Simulation summary

formula & case & theory & min. Si-Sc interatomic distance, d_min [Å] & min. Si-Al interatomic distance, d_min [Å] & Q_Bader of solute Si [e] & expansion normal to the boundary relative to the clean boundary [Å] \\
\hline
Si substituting for Al at the Σ3 (112)[1-10] symmetric tilt grain boundary in L12 Al3Sc & solute concentration per unit boundary area: 0.61 nm⁻² & r2SCAN & 2.68 & 2.70 & -2.04 & -0.01 \\